DFT results

An O atom (bonded to 3 In; 2.87 Å from the defect) at an O vacancy with one H 2.8 Å away (charge -1; as H on metal; the missing O was bonded to 2 In and 2 Ga; the metals nearest to the vacant site are In at 1.8 Å, Ga at 1.9 Å, In at 2.2 Å, Ga at 2.5 Å and Ga at 3.6 Å) in amorphous In-Ga oxide (In:Ga = 2:1) was studied in r2SCAN (remark: such values missed their lab check; a learned potential made the glass; metals trap two of the electrons, and in HSE06 such forms are almost never as stable as charge +1; includes a lasting rearrangement of the glass), where its NQCC C_Q for ¹⁷O equals 4.86 MHz and its EFG asymmetry parameter η equals 0.34. An O atom (bonded to 1 In and 2 Ga; 2.87 Å from the defect) at an O vacancy holding one H (charge +1; as H on metal; the missing O was bonded to 1 In, 2 Ga and 1 Zn; nearest metals Ga at 1.8 Å, Zn at 2.1 Å, Ga at 2.3 Å, In at 2.4 Å and Ga at 3.5 Å) in amorphous In-Ga-Zn-O (In:Ga:Zn = 1:4:1) was studied in r2SCAN (remark: such values missed their lab check; a learned potential made the glass), where its NQCC C_Q for ¹⁷O equals 5.74 MHz and its EFG asymmetry parameter η equals 0.63. Within r2SCAN, an O atom (bonded to 2 In and 1 Ga; 2.88 Å from the defect) at an O vacancy holding one H (charge +1; as H on metal; the missing O was bonded to 2 In and 2 Ga; nearest metals Ga at 1.9 Å, In at 2.1 Å, In at 2.3 Å, Ga at 2.5 Å and Ga at 3.7 Å) in amorphous In-Ga oxide (In:Ga = 1:2) (remark: such values missed their lab check; a learned potential made the glass; the structure isn't a minimum in HSE06) is found to have a NQCC C_Q for ¹⁷O of 5.63 MHz and an EFG asymmetry parameter η of 0.55. An O atom (neighbours Ga at 1.92 Å (which has 5 O), Ga at 1.94 Å (5 O), In at 2.11 Å (5 O), Ga at 2.18 Å (5 O); 2.43 Å from the defect) at an O vacancy holding two H (charge 0; as two H on metals; the missing O was bonded to 1 In and 2 Ga; nearest metals Ga at 2.0 Å, In at 2.0 Å, Ga at 2.4 Å, Ga at 3.0 Å and Ga at 3.2 Å) in amorphous In-Ga mixed oxide with a molar In-to-Ga ratio of 1:5 was studied in LAK on r2SCAN geometries (remark: such values missed their lab check; a learned potential made the glass), where its NQCC C_Q for ¹⁷O equals -2.22 MHz and its EFG asymmetry parameter η equals 0.80. Within r2SCAN, an O atom (bonded to 3 In and 1 Zn; 2.99 Å from the defect) at two interstitial H from a split H2 (charge 0; as one H on metal and a hydroxyl; the metals nearest to either H are Zn at 1.6 Å, Zn at 2.4 Å, In at 2.5 Å, Zn at 2.6 Å and In at 2.7 Å) in amorphous In-Zn mixed oxide with a molar In-to-Zn ratio of 2:1 (remark: such values missed their lab check; a learned potential made the glass; the sign means little, as η is near 1) is found to have a NQCC C_Q for ¹⁷O of -1.53 MHz and an EFG asymmetry parameter η of 0.92. An O atom (bonded to 3 Ga at 1.84 to 2.03 Å) (the lower in coupling of 2 such) in amorphous Ga-Zn mixed oxide with a molar Ga-to-Zn ratio of 5:1 (defect-free quenched configuration #4) was studied in r2SCAN with semicore states (remark: such values missed their lab check; a learned potential made the glass; the sign means little, as η is near 1), where its NQCC C_Q for ¹⁷O equals -4.32 MHz. Within LAK on r2SCAN geometries, an O atom (bonded to 3 In and 1 Ga; 3.84 Å from the defect) at interstitial H (charge +1; as a hydroxyl; nearest metals Ga at 2.4 Å, Zn at 2.5 Å, Ga at 3.2 Å, Ga at 3.3 Å and In at 3.4 Å) in a-InGaZnO4 (cooling rate 270 K/ps) (remark: such values missed their lab check; a learned potential made the glass) is found to have a NQCC C_Q for ¹⁷O of -2.13 MHz. Within LAK on r2SCAN geometries, an O atom (bonded to 1 In, 1 Ga and 2 Zn at 1.98 to 2.28 Å) in amorphous In-Ga-Zn-O (In:Ga:Zn = 2:1:3) (defect-free quenched configuration #6) (remark: such values missed their lab check; a learned potential made the glass) is found to have a NQCC C_Q for ¹⁷O of 2.03 MHz. An O atom (neighbours Zn at 1.94 Å (which has 4 O), Zn at 1.95 Å (4 O), Zn at 1.97 Å (4 O), Zn at 2.09 Å (4 O); 2.63 Å from the defect) at interstitial H (charge -1; as H on metal; nearest metals Zn at 1.8 Å, Zn at 1.8 Å, Zn at 2.6 Å, Zn at 2.8 Å and Zn at 2.8 Å) in amorphous Ga-Zn mixed oxide with a molar Ga-to-Zn ratio of 1:5 was studied in r2SCAN (remark: such values missed their lab check; a learned potential made the glass; usually not the lowest form at this charge), where its NQCC C_Q for ¹⁷O equals 2.95 MHz and its EFG asymmetry parameter η equals 0.55. An O atom (bonded to 3 Ga; 2.80 Å from the defect) at an O vacancy holding one H (charge -1; as H on metal; the missing O was bonded to 3 Ga; nearest metals Ga at 1.7 Å, Ga at 1.7 Å, Ga at 2.0 Å, Ga at 3.3 Å and Ga at 3.3 Å) in amorphous Ga2O3 was studied in HSE06 on r2SCAN geometries (remark: such values missed their lab check; a learned potential made the glass; metals trap two of the electrons), where its NQCC C_Q for ¹⁷O equals 3.72 MHz.